First-principles data

crystal  symmetry  functional  result
Mn₂FePt  I-4m2  r2SCAN + SOC  Fe orbital moment for magnetization along the a axis 0.051 μB
Sc₂Mn  I4/mmm  r2SCAN + SOC  Mn orbital moment for magnetization along the c axis 0.012 μB; Mn orbital moment for magnetization along the a axis 0.009 μB
Ag₂PdCr₂O₆  C2/m  r2SCAN + SOC  orbital magnetic moment of chromium with spins along [103] -0.024 μB; chromium orbital moment m_orb for the [1 0 −0.02] spin direction -0.022 μB
V₁₂FeGe₃  Pmmm  r2SCAN + SOC  orbital magnetic moment of iron with spins along the b axis 0.031 μB; Fe orbital moment for magnetization along the a axis 0.032 μB
Ca2MnO4  Cmce  r2SCAN + SOC  Mn orbital moment for magnetization along the a axis -0.015 μB; Mn orbital moment for magnetization along the c axis -0.014 μB
RbLiMnBr₄  P2₁/m  r2SCAN + SOC  manganese orbital moment m_orb for the [−0.48 0 1] spin direction 0.016 μB; orbital magnetic moment of manganese with spins along the b axis 0.014 μB
ScMgRu₄Ga₂  P4/mmm  r2SCAN + SOC  Ru orbital moment for magnetization along the c axis 0.060 μB; Ru orbital moment for magnetization along the a axis 0.061 μB
Co₃FeS₈  R-3  r2SCAN + SOC  Co orbital moment for magnetization along the c axis 0.028 μB; Co orbital moment for magnetization along the a axis 0.033 μB; Fe orbital moment for magnetization along the a axis 0.006 μB
TaMnIrPt  Pmmm  r2SCAN + SOC  orbital magnetic moment of iridium with spins along the b axis 0.020 μB; orbital magnetic moment of platinum with spins along the b axis 0.002 μB; Mn orbital moment for magnetization along the c axis 0.002 μB
Sc2FeAgC  P4/mmm  r2SCAN + SOC  Fe orbital moment for magnetization along the c axis 0.050 μB; Fe orbital moment for magnetization along the a axis 0.024 μB
TiFe₂Pt₈  C2/m  r2SCAN + SOC  orbital magnetic moment of iron with spins along the b axis 0.066 μB; titanium orbital moment m_orb for the [0.40 0 1] spin direction 0.001 μB; iron orbital moment m_orb for the [0.40 0 1] spin direction 0.078 μB
ZrTaFe₂  P4/mmm  r2SCAN + SOC  Fe orbital moment for magnetization along the c axis 0.027 μB